Calculated properties

When Nb1 Pd8 V3 (Pmmm) is calculated with DFT (r2SCAN), the average volume per atom is 14.8 Å³ per atom. We ran r²SCAN+U on BeCoAlO4 (Pnma) and found that its average volume per atom is 8.1 Å³ per atom. When C1 Cr1 Mn2 Ti3 (Fd3̄m) is calculated with DFT (r2SCAN), the average volume per atom is 13.5 Å³ per atom. When Cr1 Fe1 N4 Sc1 Y1 (C2/m) is calculated with DFT (r2SCAN), the average volume per atom is 10.9 Å³ per atom. When F8 Mo1 V1 (P1̄) is calculated with r²SCAN+U+rVV10, the average volume per atom is 14.1 Å³ per atom. We ran DFT (r2SCAN) on Mg2 N5 O1 Sc3 Zr1 (Pm) and found that its average volume per atom is 11.2 Å³ per atom. When LaSc3InN5 (R3m) is calculated with DFT (r2SCAN), the average volume per atom is 12.9 Å³ per atom. We ran r²SCAN+rVV10 on Fe2 Ga2 Te5 (Pmmn) and found that its average volume per atom is 28.7 Å³ per atom. We ran DFT (r2SCAN) on Bi1 Ga1 O3 (Amm2) and found that its average volume per atom is 13.8 Å³ per atom. We ran DFT (r2SCAN) on Fe2 Si1 Ti1 (Pnma) and found that its average volume per atom is 13.2 Å³ per atom. When Ba1 Co1 In1 O4 (P2₁) is calculated with r²SCAN+U, the average volume per atom is 13.3 Å³ per atom. When MoSbS4 (P1) is calculated with r²SCAN+rVV10, the average volume per atom is 21.3 Å³ per atom.